Calculated properties

* SiC (silicon carbide) (space group P4₂/mnm): r²SCAN electronic dielectric permittivity εel (r2SCAN meta-GGA) 6.40 [measured: SiC (3C, F-43m): electronic permittivity = 6.38 (298 K)]
* NbSbO5 (space group P-1): HSE theoretical E_gap 4.23 eV
* ThFe4Sb12 (space group Im-3): DD-r2SCANH with spin-orbit coupling theoretical E_gap 0.67 eV
* Ga₃Ni₃Si₄ (211) (space group Im3̄m), spin-restricted: r²SCAN γ_surf 1.03 J/m²